Computed values

According to r2SCAN meta-GGA, the (100) surface plane of NbNi8 (I4/mmm, No. 139) (11.2 Å film) (remark: doubtful) has a work function φ of 4.66 eV.
According to PET-OMat-S+D3(BJ) (machine-learned potential), Ga8BiSe7 (P-3m1, No. 164) (middle pair) (remark: doubtful: the cell, or its vacuum, may be too small for this result) has a pair association energy (negative favors association) of -0.253 eV.
According to HSE06 hybrid DFT, a neutral Au vacancy (9-fold site) in SrAu6Ga2 (C2/m) (36-atom cell) has a density of electronic states g(E) within roughly 0.4 eV on either side of the Fermi level of 0.290 states/eV per atom.
At the HSE06 hybrid DFT level, a Sn_Pb center (next to 5 S and 1 Se) in Pb4S3Se (Cmmm, No. 65) (1 in 16) shows a calculated max. energy gap near E_F of 0.685 eV and a calculated energy gap between occupied and unoccupied states of 0.685 eV.
At the GGA-PBEsol level, NbMoHfTiO8 (P2, No. 3) shows a mean atomic volume of 12.7 Å^3/atom.
At the r2SCAN meta-GGA level, the (010) surface plane of silver indium ditelluride (AgInTe2) (Pna2_1, No. 33) (4.5 Å film) shows an E_vac − E_CBM of 3.59 eV.
At the PBE0 level, a Sn_Ge center in BaAu2GeTe4 (I222, No. 23) (1 in 4) (remark: doubtful) shows a calculated max. energy gap near E_F of 1.104 eV.
At the r²SCAN+D4 level, the (001) surface of Rb2SbF5 (Cmcm) (13.6 Å film) (remark: doubtful: it includes the strain energy of another functional's geometry) shows a surface energy of 0.33 J/m^2.
According to r2SCAN meta-GGA, the (001) surface plane of Nb2Sn (I4/mmm, No. 139) (9.1 Å film) has a work function φ of 3.50 eV.
According to HISS, the (101) surface plane of V5S4 (I4/m, No. 87) (5.9 Å film) (remark: doubtful: it includes the strain energy of another functional's geometry) has a surface energy of 1.59 J/m^2.
At the r2SCAN meta-GGA level, a C_O center in MgY3O (C2/m, No. 12) (1 in 7) shows an energy of substitution of 4.52 eV.
At the GGA-PBEsol level, Hf2Zn (I4/mmm) shows an E_f of -0.17 eV/atom.